DFT results

Calculations on a Ga atom (neighbours O at 1.85, 1.88 and 1.89 Å; H at 1.64 Å; nearest metal Zn at 3.03 Å; 1.64 Å from the defect) at an O vacancy holding one H (charge +1; as H on metal; the missing O was bonded to 1 Ga and 3 Zn; nearest metals Ga at 1.8 Å, Zn at 2.1 Å, Zn at 2.4 Å, Zn at 2.5 Å and In at 3.2 Å) in non-crystalline In–Ga–Zn oxide with [In]:[Ga]:[Zn] = 3:2:1 with r2SCAN meta-GGA (remark: such values missed their lab check; a learned potential made the glass) yield a quadrupole coupling C_Q of ⁷¹Ga of -15.9 MHz and a field-gradient asymmetry η of 0.38.

With r2SCAN meta-GGA, we obtain for an O atom (bonded to 3 Ga at 1.86 to 1.92 Å) (the higher in coupling of 2 such) in amorphous oxide of Ga and Zn in the atomic ratio 5:1 (pristine, quenched model 3) (remark: such values missed their lab check; a learned potential made the glass) a quadrupole coupling C_Q of ¹⁷O of 5.26 MHz and a field-gradient asymmetry η of 0.67.

Calculations on gaseous Zr(SH) (name: (sulfanyl)zirconium) with B2GP-PLYP-D3(BJ)//ωB97X-D3(BJ) (remark: not checked against measurements; a ground state's spin is unsure; the neutral has a lower form; this method's vertical and adiabatic electronic energies are in an impossible order, so at least one is poor) yield an adiabatic electron affinity (the anion is rearranged) of 2.76 eV.

Calculations on a surface O atom (bonded to 3 Al; accepting an H bond from O; 2.4 Å below the adsorbate-free surface's top heavy atom) beside intact adsorbed MeOH on hydroxylated α-Al$_2$O$_3$(0001) substrate with 5.1 × 10¹⁴ terminal and 5.1 × 10¹⁴ bridging OH groups per cm² (coverage = 0.73/nm2) with r2SCAN+rVV10 (remark: a bond of the surface opens) yield a shortest bond length O-Al of 1.77 Å, a longest bond length O-Al of 1.90 Å and a hydrogen-bond length from H to its acceptor (accepted from O) of 1.58 Å.

With HISS, we obtain for a regular O atom near the interface of amorphous Al$_2$O$_3$ on SnO(001) (1.5 Å into the amorphous Al2O3 from interface 2, total charge +1, reaction: O-H → H on another O, sought towards the channel's middle) (remark: one path at one site in one model; not checked against measurements) a forward barrier of 1.76 eV, a reverse barrier of 1.93 eV and a reaction energy (final less initial state) of -0.17 eV.

With GGA-PBEsol, we obtain for diffusion of the N vacancy along the Σ17 (410)[001] symmetric tilt grain boundary in rock-salt TiN (remark: not checked against measurements) a segregation energy from the same defect in bulk TiN (negative if bound) of 0.13 eV.

With r2SCAN meta-GGA, we obtain for an In atom (bonded to 5 O; 3.84 Å from the defect) at an O vacancy (charge 0; the missing O was bonded to 3 Ga; nearest metals Ga at 1.4 Å, Ga at 1.7 Å, Ga at 2.4 Å, Ga at 3.5 Å and In at 3.6 Å) in non-crystalline In–Ga–Zn oxide with [In]:[Ga]:[Zn] = 1:4:1 (remark: not checked against measurements; a learned potential made the glass; with the core hole its sign may differ) an initial-state In 1s binding-energy shift (relative to its element's mean in the defect-free film) of -0.07 eV and an initial-state In 1s binding-energy shift (relative to the same atom without the defect) of -0.11 eV.

Calculations on a Rh atom occupying a Dy lattice site in C-type dysprosium oxide (lattice site of multiplicity 8 and Wyckoff letter a, bonded to 6 O, bond lengths averaging 2.28 Å) with r2SCAN with HSE06 band edges (remark: less sure for a partly filled d or f shell; the host's gap may be too narrow) yield a transition level above valence band (+2/+1) of 1.26 eV, a transition level below conduction band (+2/+1) of 4.20 eV, a transition level above valence band (+1/0) of 1.97 eV, a transition level below conduction band (+1/0) of 3.48 eV, a transition level above valence band (0/-1) of 3.85 eV and a transition level below conduction band (0/-1) of 1.60 eV.

With r2SCAN-D4//ωB97X-D3(BJ), we obtain for the gas-phase dissociative electron attachment e⁻ + LaCl2(NEt2) → LaCl2 + NEt2⁻ (remark: not checked against measurements) a thermochemical threshold energy at 0 K of 2.88 eV.

Calculations on N$_2$H$_4$ adsorbed on the hydroxylated ($\bar{1}$11) surface of monoclinic HfO$_2$ carrying 2.3 terminal OH, 2.3 bridging OH and 2.3 H$_2$O per nm² (non-dissociative adsorption, θ = 0.76 nm⁻²) with r2SCAN+rVV10 (remark: not checked against measurements) yield an adsorption energy (negative if bound) of -1.52 eV.

Calculations on an extra B atom in amorphous WN (in one cell, at the highest saddle of the easiest endless path, with nearby atoms N 1.43, W 2.11, W 2.43, W 2.55, W 2.59, W 2.69 Å away, without zero-point energy) with RPBE on rescaled r2SCAN geometries (remark: not checked against measurements; a most stable site has a host atom moved to another place, and a lower one may have been missed; one hop may have a higher saddle; an unconverged hop may be higher; for H in metallic glasses such barriers are mostly above the measured ones; a learned potential made the glass) yield an activation energy of diffusion of 3.22 eV.

With optB86b-vdW on r2SCAN geometries, we obtain for vacancy-mediated Os diffusion in Ru$_2$Al$_3$ (I4/mmm, #139) (on the Ru sublattice, in a pair with one Ru vacancy) (remark: not checked against measurements) a solute-vacancy binding energy (positive if they attract) of 0.02 eV.